Simulation summary

- ScPt5Zn4(101) surface [No. 123], thickness t = 11.4 Å: r2SCAN calculated band gap 0.00 eV
- SrAgBi(11-20) surface [No. 186], thickness t = 9.8 Å: HISS calculated min. direct gap 0.546 eV